Calculated properties

[r²SCAN+rVV10] Y2PdSb2 (P-4m2): intermediate principal plasma energy normalized to the largest = 0.92, α_sol (flat surface) = 61 %, luminous transmittance in daylight (200 nm film) = 0.00 %, plasmonic FOM (−Re ε/Im ε) at 555 nm = 0.00, R at 555 nm = 39 %, polarised reflectance contrast ΔR at 555 nm = 0 points
[AMSET without the carriers' screening of phonons (r²SCAN's bands fitted to HSE06's, with spin-orbit coupling)] LiBC4N4 (lithium tetracyanoborate) (P-43m): n-type carrier mobility at 600 K computed with AMSET = 1 cm² V⁻¹ s⁻¹, (S²σ)_max (n-type, T = 600 K, AMSET) = 5.0 μW/(cm K²), AMSET-predicted Seebeck coefficient α at 600 K for 10¹⁹ cm⁻³ electron doping = -600 μV/K, maximum figure of merit zT under electron doping at 600 K using an assumed lattice thermal conductivity = 0.27, electron mobility μe at 600 K along the second-highest-mobility axis (AMSET) = 1 cm² V⁻¹ s⁻¹, 1/τ_POP (electrons, pure crystal, 600 K) = 480.6 per ps
[r²SCAN+rVV10] NaSr2NdTi4O12 (P-42m) (remark: 4f moments left out): net magnetization = 0.00 μB per atom
[r2SCAN] ZrTaC2 (R-3m): spin polarization P of the electric current (P < 0 for minority spin) = 0.00 %, lowest Drude plasma frequency in any crystal direction = 6.06 eV, highest Drude plasma frequency along any direction = 6.60 eV, ρ × λ = 10.6 10⁻¹⁶ Ω m², minimum ρλ over the transport axes = 9.6 10⁻¹⁶ Ω m², resistivity scaling figure of merit ρ0 × λ (worst axis) = 11.1 10⁻¹⁶ Ω m²